Calculated properties

Task: estimate the r2SCAN+rVV10 result for a slab model of the monoclinic ZrO2 (111) surface (P21/c, free-standing, 5 cation layers) (bare slab subjected to a biaxial strain of -3%) (remark: not checked against measurements).
Answer: effective coordination number (ECoN) of cation layer 1, counted from the surface (average of the two surfaces) 5.6, effective coordination number (ECoN) of cation layer 2, counted from the surface (average of the two surfaces) 6.6 and effective coordination number (ECoN) of cation layer 3, counted from the surface (average of the two surfaces) 6.6

Q: What does r2SCAN+rVV10 give for a slab model of the monoclinic Hf0.5Zr0.5O2 (-111) surface (P21/c, free-standing, 2 cation layers) (alternating Hf/Zr planes, optimized in-plane lattice constants, areas from the as-cut cell, no adsorbates) (remark: not checked against measurements)?
A: The effective coordination number (ECoN) of cation layer 1 from the higher-vacuum-level surface is 6.0 and the effective coordination number (ECoN) of cation layer 2 from the higher-vacuum-level surface is 6.0.

Q: What does r2SCAN+rVV10 give for a freestanding (100)-oriented antipolar Pbca HfO2 thin film with a thickness of 6 cation layers (orientation given in the axes of a 10.0 × 5.2 × 5.0 Å cell, both faces clean) (remark: not checked against measurements)?
A: The effective coordination number (ECoN) of cation layer 1, counted from the surface (average of the two surfaces) is 5.4, the effective coordination number (ECoN) of cation layer 2, counted from the surface (average of the two surfaces) is 6.8 and the effective coordination number (ECoN) of cation layer 3, counted from the surface (average of the two surfaces) is 6.9.